Simulation summary

rock-salt MnO (Fm$\bar{3}$m), lattice parameters and atomic positions from r2SCAN+U by G0W0 from HSE06 → calculated band gap 3.67 eV [experimental value: band gap = 3.7 eV]
half-Heusler TiNiSn (F-43m) by AM05 → calculated band gap 0.46 eV